Computed values

1. diamond cubic Si (Fd-3m), Sn on Si's site next to a vacancy of Si, charge +1, spin 1/2, about C2h symmetry, nucleus: Si with 3 Si at 2.34 to 2.39 Å and 1 Sn at 2.89 Å, 3.86 Å from the atom with the most spin, mean of 4 alike: PBEsol on HSE06 geometries (remark: sensitive to the k-mesh; rough, as it's sensitive to the k-mesh; the isotropic part lacks core polarization) isotropic ²⁹Si hyperfine coupling a -27.1 MHz, axial ²⁹Si hyperfine coupling b (A∥ = a + 2b) -4.91 MHz